gallium(III) nitride, complex formed by Ca on the Ga site and S on the N site (CaGa–SN), charge +1, spin 1/2, about Cs symmetry, nucleus: Ga with 4 N at 1.92 to 1.95 Å, 1.95 Å from the atom with the most spin, mean of 2 alike by r2SCAN on HSE06 geometries → C_Q(⁶⁹Ga) 16.5 MHz, ∫(ρ↑ − ρ↓) dV over the atom's Voronoi cell -0.008 electrons